Calculated properties

| crystal | symmetry | functional | result |
|---|---|---|---|
| Y7C2Bi3 | Cmmm | r2SCAN+rVV10 | Y 4d electron count per atom (filled states) 2.1; C 2p electron count per atom (filled states) 3.3; C 2p-band center vs. EF (occupied states) -2.66 eV; Bi 6s electron count per atom (filled states) 1.6; Bi 6s-band center vs. EF (occupied states) -11.57 eV; Bi 6p electron count per atom (filled states) 3.7 |
| NaCaHgSb | F-43m | r2SCAN+rVV10 shifted to the HSE06 gap | refractive index n (λ → ∞) 4.74; electronic dielectric constant 22.5; real refractive index (589 nm) 3.67; direct absorption edge (α = 1 μm⁻¹) 0.90 eV; calculated excess of the optical onset over the energy gap 0.23 eV; direct absorption edge (α = 10 μm⁻¹) 1.18 eV |